Compound, Space group, System, Theory, Remark, top zone-centre optical mode [cm⁻¹]
Cu2HgSnSe3Te, No. 8, biaxially strained by -1.5% in the (010) plane, DFT (r2SCAN), without LO-TO splitting, 226